First-principles data

Calculations on Nb₆TeS (space group P3̄, no. 147) (3 + 3 superlattice) with r2SCAN+SOC yield a formation energy per atom of -0.21 eV/atom.